Simulation summary

W₂ReB₂C₂ [No. 186] by r2SCAN => heat of formation -0.23 eV per atom
Rb2Ni2(SO4)3 [P213] by r2SCAN+U => heat of formation -1.75 eV per atom